| Formula | Symmetry | System | Theory | Remark | e²qQ/h of ⁴⁵Sc [MHz] |
|---|---|---|---|---|---|
| monoclinic HfO2 | - | Sn_Hf–Sc_Hf, charge 0, spin 1/2, about C1 symmetry, nucleus: Sc with 7 O at 2.05 to 2.34 Å, part of the defect, 2.19 Å from the atom with the most spin | r2SCAN on HSE06 geometries | not checked against measurements | -15.5 |
| monoclinic ZrO2 | P2_1/c | Sc_Zr defect, charge +1, spin 1, about C1 symmetry, nucleus: Sc with 7 O at 2.10 to 2.22 Å, part of the defect, 2.16 Å from the atom with the most spin | PBEsol on HSE06 geometries | not checked against measurements; a lower, rearranged state exists; the sign means little, as η is near 1 | 8.43 |
| MgO (magnesium oxide) | - | v_Mg–Sc_Mg, charge +2, spin 3/2, about C2v symmetry, nucleus: Sc with 6 O at 2.05 to 2.17 Å, part of the defect, 3.57 Å from the atom with the most spin | r2SCAN on HSE06 geometries | not checked against measurements | 6.62 |
| wurtzite GaN | P63mc | Mn on Ga's site next to Sc on Ga's site, charge +1, spin 3/2, about Cs symmetry, nucleus: Sc with 4 N at 2.04 to 2.12 Å, part of the defect, 3.16 Å from the atom with the most spin | PBEsol on HSE06 geometries | not checked against measurements; the sign means little, as η is near 1 | 6.05 |